DFT results

Task: estimate the DFT-r2SCAN result for tungsten at the (10-11)[1-210] symmetric tilt grain boundary in hcp ruthenium (replacing ruthenium 1.9 Å from the grain-boundary plane, one solute atom for every 0.66 nm²) (remark: this method missed its lab check).
Answer: E_seg relative to a substitutional site in bulk Ru (negative if bound) -0.02 eV